Calculated properties

P_O in m-HfO2 (O site, CN = 4 (Hf), d_avg = 2.20 Å, M = 0 μB (q = +5), 1 μB (q = +4), metastable at q = +5) was studied in DD-r2SCAN (remark: it has rearranged away from the named sites; one charge is never the lowest (negative U); an unsure charge correction; such values missed their lab check), where its E(q = +5, Req of q = +4) − E(q = +5, Req of q = +5) equals 2.15 eV and its E(q = +4, Req of q = +5) − E(q = +4, Req of q = +4) equals 2.51 eV.

S_O-V_O in quartz (SiO2) (space group P3221, #154) (net spin moment: 1 μB for charge -1, 0 μB for charge -2, metastable defect configuration for charge -2) was studied in r2SCAN meta-GGA (remark: the same atoms are lower as another defect; one charge would lose its carrier to a band; such values missed their lab check), where its E(q = -1, Req of q = -2) − E(q = -1, Req of q = -1) equals 2.01 eV, its Huang–Rhys factor for lattice relaxation after the charge-state change -2 → -1, evaluated in charge state -1 equals 56, its energy of the effective phonon mode at charge -1, 1D configuration coordinate for the -1/-2 transition equals 32 meV, its energy of the effective phonon mode at charge -2, 1D configuration coordinate for the -1/-2 transition equals 39 meV and its spectral width of the emission at T = 0 K (h⁺ capture, initial q = -2) equals 0.66 eV.

Si_N in beta-Si3N4 (space group P63/m, #176) (N site, CN = 3 (Si), d_avg = 1.74 Å, M = 1 μB (q = 0), 0 μB (q = -1), metastable at q = 0) was studied in r2SCAN meta-GGA (remark: one charge is never the lowest (negative U); such values missed their lab check), where its E(q = 0, Req of q = -1) − E(q = 0, Req of q = 0) equals 0.96 eV, its Huang–Rhys factor for lattice relaxation after the charge-state change -1 → 0, evaluated in charge state 0 equals 33, its energy of the effective phonon mode at charge 0, 1D configuration coordinate for the 0/-1 transition equals 24 meV, its E(q = -1, Req of q = 0) − E(q = -1, Req of q = -1) equals 1.12 eV, its Huang–Rhys factor for lattice relaxation after the charge-state change 0 → -1, evaluated in charge state -1 equals 35 and its energy of the effective phonon mode at charge -1, 1D configuration coordinate for the 0/-1 transition equals 28 meV.

Within r2SCAN meta-GGA, Si on Ga's site next to a vacancy of O in InGaZnO4 (space group P2/m) (with its cations ordered, on the O site with 1 Ga + 3 In neighbours at a mean 2.15 Å, net spin 0 μB at charge +3 and 1 μB at charge +2) (remark: one charge is never the lowest (negative U); the pair isn't bound at some charges; such values missed their lab check) is found to have an E(q = +3, Req of q = +2) − E(q = +3, Req of q = +3) of 0.77 eV, a Huang–Rhys factor for lattice relaxation after the charge-state change +2 → +3, evaluated in charge state +3 of 28, an energy of the effective phonon mode at charge +3, 1D configuration coordinate for the +3/+2 transition of 21 meV, an energy of the effective phonon mode at charge +2, 1D configuration coordinate for the +3/+2 transition of 16 meV and a spectral width of the emission at T = 0 K (h⁺ capture, initial q = +2) of 0.42 eV.

Within HISS, Fe_i-H_i in Si-I (net spin moment: 2 μB for charge +1, 3 μB for charge 0, metastable defect configuration for charge 0) (remark: such values missed their lab check) is found to have an E(q = +1, Req of q = 0) − E(q = +1, Req of q = +1) of 0.45 eV and an E(q = 0, Req of q = +1) − E(q = 0, Req of q = 0) of 0.52 eV.

Within DD-r2SCAN, Ir_Si in 4H-SiC (space group P63mc, #186) (h configuration on the Si sublattice, M(q = -1) = 2 μ_B, M(q = -2) = 3 μ_B) (remark: such values missed their lab check) is found to have an E(q = -1, Req of q = -2) − E(q = -1, Req of q = -1) of 0.29 eV, a Huang–Rhys factor for lattice relaxation after the charge-state change -2 → -1, evaluated in charge state -1 of 3.6, an energy of the effective phonon mode at charge -1, 1D configuration coordinate for the -1/-2 transition of 70 meV, an E(q = -2, Req of q = -1) − E(q = -2, Req of q = -2) of 0.29 eV, a Huang–Rhys factor for lattice relaxation after the charge-state change -1 → -2, evaluated in charge state -2 of 3.6 and an energy of the effective phonon mode at charge -2, 1D configuration coordinate for the -1/-2 transition of 71 meV.

V_Ga-V_N in wurtzite GaN (space group P63mc, #186) (net spin moment: 0 μB for charge 0, 1 μB for charge -1) was studied in DD-r2SCAN (remark: a lower electronic state was found; such values missed their lab check), where its E(q = 0, Req of q = -1) − E(q = 0, Req of q = 0) equals 1.88 eV and its E(q = -1, Req of q = 0) − E(q = -1, Req of q = -1) equals 1.37 eV.